Calculated properties

PaO2F (R-3m, #166) by r²SCAN+rVV10 → volume 13 Å³/atom
double perovskite TiNa2TeO6 by the RPA on the volume (on PBEsol's orbitals) → volume by the RPA 10.95 Å³ per atom
TiNi2Si (Fm-3m, #225) by GGA-PBE → net moment 0.0 μB/atom
BaAlSn (P63/mmc) by r²SCAN → energy of formation -0.6 eV/atom